1. Mg2SiO4 (No. 55), at 7.5 GPa: rigid-ion Morse (force field) enthalpy relative to the Pnma phase 66.06 meV atom⁻¹